## amorphous In-Ga-Zn-O (In:Ga:Zn = 3:1:1), O atom (bonded to 2 In and 1 Ga; 3.88 Å from the defect) at interstitial H (charge -1; as a hydroxyl; nearest metals In at 2.6 Å, Zn at 2.8 Å, In at 2.8 Å, In at 2.9 Å and In at 3.0 Å)
r2SCAN results
remark: such values missed their lab check; a learned potential made the glass; it may ionize in a larger cell; metals trap two of the electrons, and in HSE06 such forms are almost never as stable as charge +1; includes a lasting rearrangement of the glass
C_Q(¹⁷O): 5.13 MHz
EFG tensor asymmetry: 0.15

## HfO2/SiO2 dielectric stack on the (001) surface of Si0.5Ge0.5 constrained in plane to the Si lattice constant, O atom (bonded to 2 Si at 1.65 to 1.66 Å with an angle of 142°; 2.1 Å from the defect's centre; 0.1 Å into the Si0.5Ge0.5 from the Si0.5Ge0.5/SiO2 interface at the channel's upper face) at a Si dangling bond (backed by one Ge, one O and one Si) with added F (charge 0; 0.2 Å into the Si0.5Ge0.5 from the Si0.5Ge0.5/SiO2 interface at the channel's upper face) in a stack
HSE06 ΔSCF results
remark: atoms' shifts narrowly missed their lab check; one small model of the interface; the alloy is an ordered stand-in; includes this model's interface dipole
O 1s XPS chemical shift from the mean line inside the amorphous SiO2 on the top face of the channel in the defect-free stack: -0.86 eV